Calculated properties

r2SCAN run on Mn2Fe5Pt3 in P2/m, on the lattice of Mn2Fe5Ni3 (remark: doubtful) finished: density of electronic states g(E) within roughly 0.2 eV on either side of the Fermi level = 0.623 states/eV per atom, DOS spin polarization near EF = 10.65 %, largest on-site spin moment = 2.757 Bohr magnetons
PET-OMat-S (machine-learned potential) run on ordered Zr₀.₅Ti₀.₅C in P3̄m1, No. 164 finished: lowest zone-centre optic mode frequency (negative when imaginary) = 105.7 cm^-1